{"formula": "Fe2GeSi", "sg": "P4/mmm", "case": "(110) surface, 3.9 Å film", "xc": "DFT-LDA", "D(E) averaged from about 0.2 eV below to about 0.2 eV above EF [states/eV per atom]": 1.112, "electron spin polarization in an energy window around EF [%]": -60.41, "maximum local spin moment [μB]": 1.841}
{"formula": "BaPtO3", "sg": "P6_3mc", "xc": "SevenNet-l3i5 (machine-learned potential)", "heat of formation [eV per atom]": -1.5}
{"formula": "PdAl2", "sg": "Fm-3m", "xc": "MS-B86bl", "D(E) averaged from about 0.4 eV below to about 0.4 eV above EF [states/eV per atom]": 0.378}
{"formula": "Y4FeGe8", "sg": "Pmm2", "case": "Ga_Ge (site 1 of 8), site fraction 1/16", "xc": "GGA-PBEsol", "D(E) averaged from about 0.4 eV below to about 0.4 eV above EF [states/eV per atom]": 0.561, "electron spin polarization in an energy window around EF [%]": -7.31, "total spin magnetic moment of the cell [μB]": 1.388, "maximum local spin moment [μB]": 0.630}
{"formula": "WMo3S2Te6", "sg": "Pm", "case": "Nb substituting for Mo (site 3 of 3), 1 in 6", "xc": "rVV10", "D(E) averaged from about 0.4 eV below to about 0.4 eV above EF [states/eV per atom]": 0.358}
{"formula": "(1 0 0) NiBi4 surface", "sg": "P4/nbm", "case": "film 9.7 angstroms in thickness", "xc": "optB86b-vdW", "D(E) averaged from about 0.2 eV below to about 0.2 eV above EF [states/eV per atom]": 0.581}
{"formula": "KHgC3N3S3", "sg": "P2_1/m", "xc": "GGA-PBEsol", "calculated largest energy gap near the Fermi level [eV]": 2.009, "calculated energy separation between the highest filled and lowest empty states [eV]": 2.009}
{"formula": "(0001) hexagonal UPt3 surface", "case": "film 7.4 angstroms in thickness", "xc": "GGA-PBEsol", "mean NN distance [angstrom]": 2.817, "slab thickness d between the centres of the outermost atoms [angstrom]": 4.870, "shortest interatomic contact [angstrom]": 2.803}
{"formula": "Ir2CuZn5", "sg": "I4/mmm", "case": "Cu_Zn[0] (next to 4 Ir and 8 Zn), relative to the pure elements, supercell of 32 atoms", "xc": "TM", "remark": "doubtful: it includes the strain energy of another functional's geometry", "defect formation energy [eV]": 0.0}
{"formula": "MgCeNi4", "sg": "F-43m", "case": "Li substituting for Mg, 1 in 8", "xc": "PET-OMat-S (machine-learned potential)", "substitution energy [eV]": 0.2}
{"formula": "(0 0 1) AlVO4 surface", "sg": "C2/m", "case": "film 18.1 angstroms in thickness", "xc": "GGA-PBEsol", "calculated minimum direct energy gap [eV]": 2.212}
{"formula": "Sc3Rh2Ag", "sg": "P4/mmm", "xc": "r²SCAN+D3(BJ)-ATM", "heat of formation [eV per atom]": -0.8}